Computed values

Ta(NtBu)(NMe2)3 adsorbed on bare Cu(111), coverage 0.67 per nm², intact | r²SCAN+rVV10 | shortest Ta_ads–Cu_surf bond distance: 2.86 Å | shortest N_ads–Cu_surf bond distance: 2.04 Å | maximum change in Ta–N bond length upon adsorption: 0.219 Å | maximum change in C–N bond length upon adsorption: 0.022 Å